First-principles data

freestanding ZrO2 membrane with (001) faces and 6 cation layers, derived from the monoclinic P21/c polymorph, 2×1 cell, bare, doped with 1 Ta for Zr and 1 N for O per 54 Å² cell, dopants in the second cation layer; one-shot HSE06 on r2SCAN+rVV10 orbitals and geometries (remark: not checked against measurements); solution energy, taking up monoclinic TaON and giving off monoclinic ZrO2: 0.321 eV per Ta
unsupported (001) nanosheet comprising 6 cationic layers of orthorhombic Pca21-Hf0.5Zr0.5O2, polar axis c, Hf and Zr in alternate planes, 1×2 cell, with 2 × (OH⁻ added on the positive face and H⁺ added on the negative face), doped with 1 Ta for Hf and 1 N for O per 53 Å² cell, dopants in the outermost cation layer at the polarization's positive face; r2SCAN on r2SCAN+rVV10 geometries (remark: not checked against measurements; includes a lasting rearrangement of the host); solution energy, taking up monoclinic TaON and giving off monoclinic HfO2: -0.968 eV per Ta